1. cubic SnO2(001) slab in Fd-3m, 6.7 Å slab: HSE06@PBE computed smallest direct gap 2.693 eV; vs observed: SnO2 (P42/mnm): band gap 3.5 eV (n-type electrode)
2. orthorhombic Ca2ZrO4 in Pbam: hybrid DFT (HSE06) computed smallest direct gap 5.514 eV